First-principles data

Task: estimate the HSE06 hybrid DFT result for O-vacancy defect in amorphous In2O3 (EF at CBM, ½O2 as reference state, 180-atom structure no. 3) (remark: a learned potential made the glass; not checked against measurements).
Answer: E_f at the most stable site (q = +2) 1.22 eV